Calculated properties

[r2SCAN] ordered ZnS₀.₇₅Te₀.₂₅ [Pm]: mean atomic volume = 21.7 A^3/atom
[MACE-MPA-0 (machine-learned potential)] Nb2Ni3Co [R-3m]: bulk elastic modulus = 220 GPa
[LDA] RhCaF₆ [R3̄] (remark: doubtful: it includes the strain energy of another functional's geometry): enthalpy of formation = -2.71 eV atom⁻¹
[LDA] AgPt₂ [I4/mmm] (remark: doubtful: it includes the strain energy of another functional's geometry): enthalpy of formation = 0.03 eV atom⁻¹